Computed values

Crystal & Case & Functional & Remark & Infrared intensity (per cell, field normal to the surface) [km/mol] \\
\hline
α-cristobalite SiO2(101) surface with 4.9 single silanol groups per nm² & band of the O-H stretch of OH bonded to Si (one mode per cell) at the reacting site before the step O-SiMe3* + ZrCp(NMe2)3 → O-Zr(C5H5)(NMe2)2* + SiMe3(NMe2) (earlier: SiMe3(NMe2) binds at O-H and loses NMe2 as HNMe2), cell area 1.6 nm² & r2SCAN+rVV10 & not checked against measurements & 29 \\